PBE0-D3(BJ)//ωB97X-D3(BJ) predicts that an intermediate of the gas-phase silylation Rh(acac)(cod) + SiHCl3 → Rh(SiCl3)(cod) + Hacac (singlet, whose only reacting bonds are the old Rh-O and the new Rh-Si; Hacac: acetylacetone (enol), acac: acetylacetonate, cod: 1,5-cyclooctadiene) (remark: not checked against measurements) has a 298 K enthalpy referenced to the isolated reactants of -9.4 kJ mol⁻¹.